First-principles data

Within MACE-MPA-0 (machine-learned potential), TaCo2Al (Fm-3m) is found to have a mean atomic volume of 12.9 Å^3/atom.

LaRhGeO (P4/nmm) was studied in MACE-MPA-0 (machine-learned potential), where its lowest q = 0 optical phonon frequency ν_opt (minus sign if imaginary) equals 54.06 cm-1.

Within r2SCAN, Pt at the Ni position (Pt_Ni) in Rh3Ni (Pm-3m) (site fraction 1/8) is found to have a lattice parameter a of 3.759 Å, an average bond length at the dopant site (12 nearest neighbors) of 2.692 Å and a ΔV/V (per-atom volumes) of 1.128 %.

The (010) surface plane of ScZrGe4 (Amm2) (film thickness 3.8 Å) was studied in r2SCAN, where its DOS within ~0.2 eV of E_F equals 0.358 states/eV per atom.